Simulation summary

* indium gallium oxide (amorphous, 1 In per 2 Ga), O atom (bonded to 2 In and 1 Ga; 3.20 Å from the defect) at interstitial H (charge +1; as a hydroxyl; nearest metals Ga at 2.2 Å, Ga at 2.4 Å, Ga at 2.7 Å, Ga at 2.7 Å and Ga at 2.8 Å): r²SCAN (remark: such values missed their lab check; a learned potential made the glass; includes a lasting rearrangement of the glass) ¹⁷O C_Q 5.00 MHz, quadrupole asymmetry parameter η 0.09
* amorphous indium gallium zinc oxide with an atomic ratio of In:Ga:Zn = 3:2:1, O atom (neighbours Ga at 1.82 Å (which has 4 O), In at 2.13 Å (6 O), In at 2.19 Å (6 O); 3.36 Å from the defect) at an O vacancy (charge +2; the missing O was bonded to 1 In and 2 Ga; nearest metals In at 2.3 Å, Ga at 2.3 Å, Ga at 2.4 Å, In at 2.9 Å and In at 3.4 Å): LAK on r²SCAN geometries (remark: such values missed their lab check; a learned potential made the glass; includes a lasting rearrangement of the glass; the sign means little, as η is near 1) ¹⁷O C_Q 4.94 MHz, quadrupole asymmetry parameter η 1
* amorphous indium gallium zinc oxide with an atomic ratio of In:Ga:Zn = 10:1:1, O atom (bonded to 3 In; 2.96 Å from the defect) at an O vacancy holding one H (charge +1; as H on metal; the missing O was bonded to 3 In and 1 Ga; nearest metals Ga at 1.9 Å, In at 2.3 Å, In at 2.5 Å, In at 2.8 Å and In at 3.5 Å): LAK on r²SCAN geometries (remark: such values missed their lab check; a learned potential made the glass) ¹⁷O C_Q 3.69 MHz
* indium zinc oxide (amorphous, 1 In per 1 Zn), O atom (bonded to 3 In and 1 Zn; 3.04 Å from the defect) at an O vacancy holding two H (charge 0; as two H on metals; the missing O was bonded to 2 In and 2 Zn; nearest metals Zn at 2.0 Å, In at 2.1 Å, Zn at 2.5 Å, In at 2.7 Å and In at 3.4 Å): HSE06 on r²SCAN geometries (remark: such values missed their lab check; a learned potential made the glass; the structure isn't a minimum in HSE06) ¹⁷O C_Q -2.24 MHz
* indium gallium oxide (amorphous, 1 In per 5 Ga), O atom (bonded to 3 Ga; 2.01 Å from the defect) at an O vacancy with two H 4.0 and 5.8 Å away (charge +2; as one H on metal and a hydroxyl; the missing O was bonded to 3 Ga; the metals nearest to the vacant site are Ga at 2.1 Å, Ga at 2.2 Å, Ga at 2.6 Å, Ga at 2.8 Å and Ga at 3.0 Å): LAK on r²SCAN geometries (remark: such values missed their lab check; a learned potential made the glass; includes a lasting rearrangement of the glass) ¹⁷O C_Q 5.89 MHz
* amorphous indium gallium zinc oxide with an atomic ratio of In:Ga:Zn = 1:1:2, O atom (bonded to 2 Ga and 1 Zn; 3.35 Å from the defect) at an O vacancy (charge +2; the missing O was bonded to 2 Ga and 1 Zn; nearest metals Zn at 2.6 Å, Ga at 2.9 Å, Ga at 3.0 Å, Zn at 3.1 Å and Zn at 3.2 Å): r²SCAN (remark: such values missed their lab check; a learned potential made the glass; includes a lasting rearrangement of the glass) ¹⁷O C_Q 5.62 MHz, quadrupole asymmetry parameter η 0.34
* indium gallium oxide (amorphous, 2 In per 1 Ga), O atom (bonded to 2 In and 1 Ga; 3.95 Å from the defect) at interstitial H (charge -1; as a hydroxyl; nearest metals Ga at 2.4 Å, In at 2.5 Å, In at 2.7 Å, In at 2.9 Å and In at 3.0 Å): r²SCAN (remark: such values missed their lab check; a learned potential made the glass; the structure isn't a minimum in HSE06; it may ionize in a larger cell; metals trap two of the electrons, and in HSE06 such forms are almost never as stable as charge +1) ¹⁷O C_Q 5.16 MHz, quadrupole asymmetry parameter η 0.74
* amorphous In-Ga-Zn oxide (In:Ga:Zn = 1:4:1), O atom (bonded to 1 In, 1 Ga and 1 Zn at 1.84 to 2.00 Å), defect-free, quenched sample 6: r²SCAN with semicore states (remark: such values missed their lab check; a learned potential made the glass) ¹⁷O C_Q 5.36 MHz
* amorphous indium gallium zinc oxide with an atomic ratio of In:Ga:Zn = 3:1:1, O atom (bonded to 2 In and 1 Ga; 2.66 Å from the defect) at an O vacancy (charge 0; the missing O was bonded to 2 In, 1 Ga and 1 Zn; nearest metals Ga at 1.4 Å, In at 2.0 Å, In at 2.2 Å, Zn at 2.6 Å and Ga at 3.2 Å): HSE06 on r²SCAN geometries (remark: such values missed their lab check; a learned potential made the glass; it may ionize in a larger cell) ¹⁷O C_Q 5.64 MHz
* indium zinc oxide (amorphous, 2 In per 1 Zn), O atom (bonded to 4 In at 2.06 to 2.25 Å), quenched sample no. 4, free of defects: r²SCAN with semicore states (remark: such values missed their lab check; a learned potential made the glass; the sign means little, as η is near 1) ¹⁷O C_Q 2.47 MHz
* indium gallium oxide (amorphous, 1 In per 1 Ga), O atom (bonded to 3 In and 1 Ga at 1.90 to 2.32 Å), quenched sample no. 8, free of defects: r²SCAN with semicore states (remark: such values missed their lab check; a learned potential made the glass) ¹⁷O C_Q -2.85 MHz
* amorphous Ga2O3, O atom (bonded to 3 Ga; 2.72 Å from the defect) at interstitial H (charge -1; as H on metal; nearest metals Ga at 1.5 Å, Ga at 2.2 Å, Ga at 2.7 Å, Ga at 2.8 Å and Ga at 2.9 Å): LAK on r²SCAN geometries (remark: such values missed their lab check; a learned potential made the glass; usually not the lowest form at this charge) ¹⁷O C_Q 6.06 MHz
* gallium zinc oxide (amorphous, 5 Ga per 1 Zn), O atom (bonded to 3 Ga; 2.34 Å from the defect) at an O vacancy holding one H (charge -1; as H on metal; the missing O was bonded to 2 Ga and 2 Zn; nearest metals Zn at 1.6 Å, Ga at 1.8 Å, Ga at 2.1 Å, Zn at 2.2 Å and Ga at 3.2 Å): r²SCAN (remark: such values missed their lab check; a learned potential made the glass; metals trap two of the electrons) ¹⁷O C_Q -5.69 MHz, quadrupole asymmetry parameter η 0.73
* indium zinc oxide (amorphous, 5 In per 1 Zn), O atom (bonded to 3 In and 1 Zn at 2.11 to 2.39 Å), quenched sample no. 5, free of defects: LAK on r²SCAN geometries (remark: such values missed their lab check; a learned potential made the glass) ¹⁷O C_Q -2.68 MHz
* amorphous In-Ga-Zn oxide (In:Ga:Zn = 1:2:1), O atom (bonded to 3 Ga; 2.48 Å from the defect) at an O vacancy holding one H (charge +1; as H on metal; the missing O was bonded to 1 In, 1 Ga and 1 Zn; nearest metals Ga at 1.8 Å, Zn at 2.3 Å, In at 2.6 Å, Ga at 3.2 Å and Zn at 3.3 Å): r²SCAN (remark: such values missed their lab check; a learned potential made the glass) ¹⁷O C_Q 5.63 MHz, quadrupole asymmetry parameter η 0.63
* amorphous indium gallium zinc oxide with an atomic ratio of In:Ga:Zn = 2:3:1, O atom (bonded to 1 In and 2 Ga at 1.85 to 2.21 Å), quenched sample no. 8, free of defects: r²SCAN with semicore states (remark: such values missed their lab check; a learned potential made the glass) ¹⁷O C_Q 4.03 MHz
* indium zinc oxide (amorphous, 1 In per 3 Zn), O atom (bonded to 1 In and 3 Zn; to 1 In and 2 Zn without the defect; 2.41 Å from the defect) at interstitial H (charge -1; as H on metal; nearest metals Zn at 1.7 Å, In at 1.9 Å, Zn at 2.2 Å, In at 2.5 Å and Zn at 2.9 Å): LAK on r²SCAN geometries (remark: such values missed their lab check; a learned potential made the glass; usually not the lowest form at this charge) ¹⁷O C_Q 1.81 MHz
* indium zinc oxide (amorphous, 1 In per 2 Zn), O atom (bonded to 2 In and 2 Zn; 3.62 Å from the defect) at an O vacancy holding one H (charge -1; as H on metal; the missing O was bonded to 3 In and 2 Zn; nearest metals In at 1.8 Å, Zn at 2.1 Å, In at 2.3 Å, In at 2.8 Å and Zn at 2.9 Å): r²SCAN (remark: such values missed their lab check; a learned potential made the glass; it may ionize in a larger cell; metals trap two of the electrons, and in HSE06 such forms are almost never as stable as charge +1) ¹⁷O C_Q 1.36 MHz, quadrupole asymmetry parameter η 0.20
* amorphous In-Ga oxide (In:Ga = 3:1), O atom (bonded to 2 In and 1 Ga; 3.47 Å from the defect) at an O vacancy holding one H (charge -1; as H on metal; the missing O was bonded to 4 In; nearest metals In at 1.7 Å, In at 2.3 Å, In at 2.4 Å, In at 2.7 Å and In at 3.2 Å): r²SCAN (remark: such values missed their lab check; a learned potential made the glass; it may ionize in a larger cell; metals trap two of the electrons, and in HSE06 such forms are almost never as stable as charge +1) ¹⁷O C_Q 5.24 MHz, quadrupole asymmetry parameter η 0.11
* glassy In2O3, O atom (bonded to 4 In; 3.54 Å from the defect) at an O vacancy (charge 0; the missing O was bonded to 3 In; nearest metals In at 1.9 Å, In at 2.0 Å, In at 2.3 Å, In at 2.5 Å and In at 3.4 Å): LAK on r²SCAN geometries (remark: such values missed their lab check; a learned potential made the glass; it may ionize in a larger cell; includes a lasting rearrangement of the glass) ¹⁷O C_Q 2.45 MHz
* gallium zinc oxide (amorphous, 1 Ga per 1 Zn), O atom (bonded to 1 Ga and 3 Zn; 2.87 Å from the defect) at an O vacancy holding one H (charge +1; as H on metal; the missing O was bonded to 2 Ga and 1 Zn; nearest metals Ga at 1.8 Å, Zn at 2.1 Å, Ga at 2.8 Å, Zn at 2.9 Å and Ga at 3.2 Å): LAK on r²SCAN geometries (remark: such values missed their lab check; a learned potential made the glass; the sign means little, as η is near 1) ¹⁷O C_Q -3.90 MHz
* amorphous InGaZnO4 (cooled at 3 K/ps), O atom (bonded to 2 In and 1 Ga at 1.91 to 2.15 Å), defect-free, quenched sample 6: r²SCAN with semicore states (remark: such values missed their lab check; a learned potential made the glass) ¹⁷O C_Q 3.97 MHz
* amorphous indium gallium zinc oxide with an atomic ratio of In:Ga:Zn = 2:1:3, O atom (bonded to 1 Ga and 3 Zn; 3.24 Å from the defect) at an O vacancy holding one H (charge -1; as H on metal; the missing O was bonded to 3 In; nearest metals In at 2.1 Å, In at 2.6 Å, In at 2.6 Å, Ga at 2.6 Å and Ga at 3.1 Å): LAK on r²SCAN geometries (remark: such values missed their lab check; a learned potential made the glass; the structure isn't a minimum in HSE06; it may ionize in a larger cell; metals trap two of the electrons, and in HSE06 such forms are almost never as stable as charge +1) ¹⁷O C_Q -1.22 MHz
* amorphous indium gallium zinc oxide with an atomic ratio of In:Ga:Zn = 2:1:1, O atom (bonded to 3 In; 3.94 Å from the defect) at an O vacancy with one H 3.7 Å away (charge -1; as H on metal; the missing O was bonded to 1 In, 1 Ga and 1 Zn; the metals nearest to the vacant site are In at 2.2 Å, In at 2.6 Å, Ga at 3.3 Å, Zn at 3.6 Å and Ga at 3.8 Å): HSE06 on r²SCAN geometries (remark: such values missed their lab check; a learned potential made the glass; it may ionize in a larger cell; metals trap two of the electrons, and in HSE06 such forms are almost never as stable as charge +1; includes a lasting rearrangement of the glass) ¹⁷O C_Q 2.93 MHz
* amorphous indium gallium zinc oxide with an atomic ratio of In:Ga:Zn = 1:1:4, O atom (bonded to 2 In and 2 Zn; 3.86 Å from the defect) at interstitial H (charge +1; as a hydroxyl; nearest metals Zn at 2.4 Å, Ga at 2.4 Å, Zn at 2.6 Å, In at 2.7 Å and Ga at 3.3 Å): LAK on r²SCAN geometries (remark: such values missed their lab check; a learned potential made the glass; includes a lasting rearrangement of the glass) ¹⁷O C_Q -1.55 MHz
* gallium zinc oxide (amorphous, 1 Ga per 2 Zn), O atom (bonded to 2 Ga and 1 Zn; 3.38 Å from the defect) at an O vacancy holding two H (charge +2; as one H on metal and a hydroxyl; the missing O was bonded to 1 Ga and 3 Zn; nearest metals Zn at 1.7 Å, Zn at 2.0 Å, Zn at 2.9 Å, Ga at 3.0 Å and Zn at 3.1 Å): r²SCAN (remark: such values missed their lab check; a learned potential made the glass; includes a lasting rearrangement of the glass; the sign means little, as η is near 1) ¹⁷O C_Q 4.67 MHz, quadrupole asymmetry parameter η 0.91
* amorphous indium gallium zinc oxide with an atomic ratio of In:Ga:Zn = 2:1:2, O atom (bonded to 2 Ga and 2 Zn; to 2 Ga and 1 Zn without the defect; 3.16 Å from the defect) at an O vacancy holding one H (charge -1; as H on metal; the missing O was bonded to 2 In and 2 Zn; nearest metals In at 2.0 Å, Zn at 2.0 Å, In at 2.1 Å, Zn at 2.3 Å and Ga at 3.4 Å): LAK on r²SCAN geometries (remark: such values missed their lab check; a learned potential made the glass; it may ionize in a larger cell; metals trap two of the electrons, and in HSE06 such forms are almost never as stable as charge +1) ¹⁷O C_Q 3.44 MHz
* amorphous indium gallium zinc oxide with an atomic ratio of In:Ga:Zn = 5:1:6, O atom (bonded to 3 In and 1 Zn; 3.98 Å from the defect) at an O vacancy holding two H (charge 0; as two H on metals; the missing O was bonded to 4 Zn; nearest metals Zn at 1.9 Å, Zn at 1.9 Å, Zn at 1.9 Å, Zn at 2.2 Å and Ga at 3.5 Å): LAK on r²SCAN geometries (remark: such values missed their lab check; a learned potential made the glass) ¹⁷O C_Q 2.04 MHz
* indium zinc oxide (amorphous, 1 In per 5 Zn), O atom (bonded to 1 In and 3 Zn; 3.39 Å from the defect) at interstitial H (charge -1; as H on metal; nearest metals Zn at 1.6 Å, Zn at 1.7 Å, Zn at 2.4 Å, Zn at 2.5 Å and In at 3.1 Å): HSE06 on r²SCAN geometries (remark: such values missed their lab check; a learned potential made the glass; usually not the lowest form at this charge; the sign means little, as η is near 1) ¹⁷O C_Q -1.71 MHz
* gallium zinc oxide (amorphous, 2 Ga per 1 Zn), O atom (of a hydroxyl; neighbours Ga at 1.88 Å (which has 5 O), Zn at 2.09 Å (5 O); H at 0.966 Å; 0.97 Å from the defect) at interstitial H (charge -1; as a hydroxyl; nearest metals Ga at 2.4 Å, Zn at 2.7 Å, Ga at 2.7 Å, Ga at 3.0 Å and Zn at 3.1 Å): r²SCAN (remark: such values missed their lab check; a learned potential made the glass; metals trap two of the electrons) ¹⁷O C_Q -6.82 MHz, quadrupole asymmetry parameter η 0.49